Computed values

At the r²SCAN+rVV10 level, the reaction H2O → OH* + H* (dissociative adsorption) on bare siloxane-terminated α-quartz SiO2(0001) (calculated in a cell of 1.44 square nanometers) (remark: the saddle covers only part of the step; charges from the smooth valence density) shows a total Bader charge of the atoms that came from the gas (at the transition state) of -0.06 e.